Simulation summary

Formula & System & Functional & Remark & Transition level above valence band of orthorhombic Hf0.5Zr0.5O2 (0/-2) [eV] \\
\hline
oxygen at an interstitial site near the junction of orthorhombic-phase Hf$_{0.5}$Zr$_{0.5}$O$_{2}$(100) and amorphous SiO$_{2}$ & 4.8 Å from interface 1 in a-SiO$_{2}$, bonded to 2 Si for q = 0 and to 2 Si for q = -2 & TASK & one site in one model; the defect moves or rebonds away from this site; its depth differs with its charge; the same calculation in HSE06 missed its lab check & 2.26 \\